DFT results

* triclinic BaAg(SeO4)2 [P-1, no. 2]: DFT-r2SCAN computed band gap 0.87 eV
* monoclinic NaPbMnBr5 [C2/c, no. 15]: DFT-HSE06 computed band gap 4.10 eV